Within r2SCAN+rVV10, the TiN (001)–tetragonal zirconia-structured HfO2 (101) interface is found to have a separation between the metal and substrate slabs of 1.98 Å.

Within r2SCAN+rVV10, the Pb (001)–LiCl (110) interface is found to have a separation between the metal and substrate slabs of 3.39 Å.